Computed values

* GaAlBi2 [R3m]: HSE06 calculated band gap 0.00 eV
* CsRbPdCl4 [Pmmm]: r²SCAN+rVV10 mean Bader basin volume (Cs) 36.5 Å³, mean Bader basin volume (Rb) 27.1 Å³, mean Bader basin volume (Pd) 22.9 Å³, mean Bader basin volume (Cl) 31.7 Å³